CoAs2 in P21/c / PET-OMAD-S (machine-learned potential) / G_H: 81.13 GPa / Young's modulus (Voigt–Reuss–Hill average): 202.8 GPa / Poisson's ratio from the Hill-averaged bulk and shear moduli: 0.250 / polycrystalline P-wave velocity: 5.639 km s⁻¹ / aggregate shear-wave velocity V_S: 3.257 km s⁻¹ / Debye temperature derived from elastic moduli: 435.4 K
In3Ga3Sb2As3P in Cm / PET-MAD-S 1.6 (machine-learned potential) / G_H: 29.26 GPa / Young's modulus (Voigt–Reuss–Hill average): 74.51 GPa / largest normal-mode wavenumber at the simulation cell's Brillouin-zone center: 319.9 cm^-1 / ΔH_mix relative to In3Ga3Sb2P4 (Cm) and In3Ga3Sb2As4 (Cm): 5.211 meV/atom / Poisson's ratio from the Hill-averaged bulk and shear moduli: 0.273 / empirical Vickers hardness estimate: 4.418 GPa
Ta4MoW5 in P4/mmm / PET-OMAD-S (machine-learned potential) / G_H: 74.07 GPa / Young's modulus (Voigt–Reuss–Hill average): 201.6 GPa / elastic constant C11: 346.7 GPa / elastic constant C12: 191.9 GPa / elastic constant C13: 189.3 GPa / elastic constant C33: 340.7 GPa
BaSrZn2SiAl in P3m1 / PET-MAD-S 1.6 (machine-learned potential) / G_H: 23.93 GPa / Young's modulus (Voigt–Reuss–Hill average): 60.51 GPa / elastic constant C11: 80.05 GPa / elastic constant C12: 31.94 GPa / elastic constant C13: 29.21 GPa / elastic constant C33: 53.06 GPa
LaPd2Au in P4/mmm / PET-OMAD-S (machine-learned potential) / G_H: 22.65 GPa / Young's modulus (Voigt–Reuss–Hill average): 63.51 GPa / elastic constant C11: 154.2 GPa / elastic constant C12: 88.62 GPa / elastic constant C13: 85.01 GPa / elastic constant C33: 145.1 GPa
BTaO4 in F-43m / PET-OMat-S (machine-learned potential) / G_H: 37.59 GPa / Young's modulus (Voigt–Reuss–Hill average): 103.0 GPa / Poisson's ratio from the Hill-averaged bulk and shear moduli: 0.370 / polycrystalline P-wave velocity: 6.922 km s⁻¹ / aggregate shear-wave velocity V_S: 3.147 km s⁻¹ / Debye temperature derived from elastic moduli: 398.3 K
Li2CaSiSe4 in I-4 / PBEsol / G_H: 7.16 GPa / Young's modulus (Voigt–Reuss–Hill average): 19.96 GPa / elastic constant C11: 39.26 GPa / elastic constant C12: 23.88 GPa / elastic constant C13: 28.86 GPa
Ti5Re3 in P4/mmm / PET-MAD-S 1.6 (machine-learned potential) / G_H: 60.62 GPa / Young's modulus (Voigt–Reuss–Hill average): 160.3 GPa / elastic constant C11: 265.0 GPa / elastic constant C12: 121.6 GPa / elastic constant C13: 100.6 GPa / elastic constant C33: 199.8 GPa